Calculated properties

With rev-vdW-DF2, we obtain for theophrastite (H2NiO2) (relaxed from P-3m1) a bulk modulus of 65 GPa. In the lab, it shows a bulk modulus of 88 GPa.
Calculations on Ag2LaPS4 (space group C2/m, monoclinic) with PET-OMAD-S (machine-learned potential) yield a bulk modulus of 68 GPa.
Calculations on MoSSe (space group P-3m1) with PBE+D3(BJ) yield a bulk modulus of 59 GPa.
With PET-MAD-S 1.6+D3(BJ) (machine-learned potential), we obtain for Hf4SSe6Te (space group Pm, monoclinic) a bulk modulus of 32 GPa.
With SevenNet-l3i5 (machine-learned potential), we obtain for Pb3Sc2O5F2 (space group I4/mmm) a bulk modulus of 74 GPa.
Calculations on AuGaSTe (space group R3m, rhombohedral) with PET-OMAD-S (machine-learned potential) yield a bulk modulus of 54 GPa.
With GGA-PBEsol, we obtain for In3SbAs2 (space group P3m1) a bulk modulus of 50 GPa.
Calculations on InSc2N3 (indium scandium nitride) (space group I4/mmm, tetragonal) with PW91 yield a bulk modulus of 184 GPa.
Calculations on GeSSe (space group P3m1, trigonal) with DFT-LDA yield a bulk modulus of 45 GPa.
Calculations on AsIn3P2 (space group I-4m2, tetragonal) with rev-vdW-DF2 yield a bulk modulus of 56 GPa.
With SevenNet-0 (machine-learned potential), we obtain for CuBiTe2 (copper bismuth telluride) (space group P-4m2, tetragonal) a bulk modulus of 40 GPa.
With SevenNet-0 (machine-learned potential), we obtain for HgMgSeTe (space group P3m1, trigonal) a bulk modulus of 38 GPa.